DFT results

Calculations on the KTlBr4 (001) surface in Pnna (outermost layer 2 Br, subsurface TlBr2) with r2SCAN+rVV10 yield a surface energy γ of 0.14 J/m².
With r2SCAN+rVV10, we obtain for the rock-salt lead polonide (111) surface (outermost layer a half layer of Po, subsurface Pb) a surface energy γ of 0.55 J/m².
With DFT (r2SCAN), we obtain for the CaGe (001) surface in Cmcm (outermost layer CaGe, subsurface CaGe) a surface energy γ of 0.70 J/m².
With r2SCAN+rVV10, we obtain for the SnP2O3Cl8 (001) surface in P-1 (outermost layer a half layer of Cl, subsurface a half layer of Cl and P) a surface energy γ of 0.11 J/m².
Calculations on the (011) surface of Cs3AsSe4 in Pnma (ending in half a plane of Se over Se) with r2SCAN+rVV10 yield a surface energy γ of 0.29 J/m².
Calculations on the (100) surface of dirhodium phosphide (Rh2P) in Fm-3m (outermost layer a half layer of P, subsurface 2 Rh) with DFT (r2SCAN) yield a surface energy γ of 2.00 J/m².
With DFT (r2SCAN), we obtain for the (120) surface of K2In2B2P4O16(OH)2 in P-1 (ending in O over O and O) a surface energy γ of 0.58 J/m².
With DFT (r2SCAN), we obtain for the Na5WO4N (100) surface in Cmc21 (outermost layer 2 Na, subsurface 2 O) a surface energy γ of 0.75 J/m².
Calculations on the La2Ti4O11 (10-1) surface in C2/c (outermost layer O, subsurface O and La) with DFT (r2SCAN) yield a surface energy γ of 0.86 J/m².
Calculations on the (011) surface of Y(SO4)(OH) in P21/c (ending in O (out of SO) over O (out of YO), half a plane of H, Y (out of YO), 2 O, S (out of SO) and 2 O) with DFT (r2SCAN) yield a surface energy γ of 0.52 J/m².
With DFT (r2SCAN), we obtain for the (100) surface of Rh2S3 in Pbcn (ending in S over Rh) a surface energy γ of 0.83 J/m².
Calculations on the (100) surface of bismuth selenide (Bi2Se3) in C2/m (outermost layer Se, subsurface Bi and Se) with r2SCAN+rVV10 yield a surface energy γ of 0.32 J/m².
Calculations on the LiMnVF6 (110) surface in P42nm (outermost layer F, subsurface 2 F) with r2SCAN+U yield a surface energy γ of 0.54 J/m².
With DFT (r2SCAN), we obtain for the U2Ir2Sn (201) surface in P4/mbm (outermost layer Ir, subsurface U) a surface energy γ of 1.25 J/m².
Calculations on the AuO (100) surface in C2/c (outermost layer a half layer of Au, subsurface O) with DFT (r2SCAN) yield a surface energy γ of 1.34 J/m².
With DFT (r2SCAN), we obtain for the (100) surface of Mo2Cu3Ga8 in I-43d (ending in half a plane of Cu over Mo2Cu) a surface energy γ of 1.61 J/m².
With DFT (r2SCAN), we obtain for the (100) surface of silver gallium oxide (AgGaO2) in Pna21 (outermost layer O, subsurface Ga, AgO and AgGaO) a surface energy γ of 0.99 J/m².
Calculations on the Ni3Pd7 (11-2) surface in C2/m (outermost layer Ni3Pd7, subsurface Ni3Pd7) with DFT (r2SCAN) yield a surface energy γ of 1.51 J/m².
Calculations on the HfTi3N4 (110) surface in Cmmm (outermost layer a half layer of HfTi, subsurface 2 N) with DFT (r2SCAN) yield a surface energy γ of 3.02 J/m².
Calculations on the RhAsO4 (100) surface in I41md (outermost layer O, subsurface RhAsO2) with DFT (r2SCAN) yield a surface energy γ of 0.97 J/m².
With DFT (r2SCAN), we obtain for the L12 CuAu3 (110) surface (outermost layer a half layer of Au, subsurface CuAu) a surface energy γ of 1.15 J/m².
With DFT (r2SCAN), we obtain for the (011) surface of MgNb2O4 in Pbcm (ending in half a plane of Nb over 2 O, MgNb, 2 O and Nb) a surface energy γ of 2.17 J/m².
Calculations on the (100) surface of zirconium tetrachloride (ZrCl4) in P2/c (outermost layer Cl, subsurface Cl and Zr) with r2SCAN+rVV10 yield a surface energy γ of 0.10 J/m².
Calculations on the (010) surface of rubidium hexafluorouranate(IV) (Rb2UF6) in Cmcm (outermost layer 2 F, subsurface 2 Rb) with r2SCAN+U yield a surface energy γ of 0.30 J/m².